Calculated properties

CuGa2Hf6 [P-62m, No. 189] / MS2 / computed band gap: 0.0 eV
IrNi2PtSc2 [C2/c, No. 15] / BEEF-vdW / computed band gap: 0.0 eV